First-principles data

Compound; Space group; Method; Result
Y5RuSi2; Pbam; r2SCAN meta-GGA; "mean Bader basin volume (Y) 17.7 Å³; mean Bader basin volume (Ru) 36.9 Å³; mean Bader basin volume (Si) 35.8 Å³"
C10H9BrO5; P-1; r2SCAN+rVV10; "mean Bader basin volume (C) 8.2 Å³; mean Bader basin volume (H) 5.9 Å³; mean Bader basin volume (O) 14.4 Å³; mean Bader basin volume (Br) 31.5 Å³"
Y3MgIn3Te8; R-3m; r2SCAN+rVV10; "mean Bader basin volume (Y) 16.6 Å³; mean Bader basin volume (Mg) 6.8 Å³; mean Bader basin volume (In) 24.8 Å³; mean Bader basin volume (Te) 44.1 Å³"
Ba2Ag2NpS5; C2/m; r2SCAN+rVV10; "mean Bader basin volume (Ag) 20.3 Å³; mean Bader basin volume (Ba) 26.3 Å³; mean Bader basin volume (Np) 19.3 Å³; mean Bader basin volume (S) 27.6 Å³"
LaYMg2Ag4; R-3m; r2SCAN meta-GGA; "mean Bader basin volume (La) 23.6 Å³; mean Bader basin volume (Y) 16.3 Å³; mean Bader basin volume (Mg) 8.3 Å³; mean Bader basin volume (Ag) 31.0 Å³"
Na2CaPaS4; P2/m; r2SCAN meta-GGA; "mean Bader basin volume (Na) 9.5 Å³; mean Bader basin volume (Ca) 13.2 Å³; mean Bader basin volume (Pa) 20.3 Å³; mean Bader basin volume (S) 34.0 Å³"
MgNi2In2; Pmmn; r2SCAN meta-GGA; "mean Bader basin volume (Mg) 6.0 Å³; mean Bader basin volume (Ni) 18.1 Å³; mean Bader basin volume (In) 22.0 Å³"
Na3Bi2MnSe6; P-1; r2SCAN+rVV10; "mean Bader basin volume (Na) 9.7 Å³; mean Bader basin volume (Bi) 23.2 Å³; mean Bader basin volume (Mn) 11.9 Å³; mean Bader basin volume (Se) 35.0 Å³"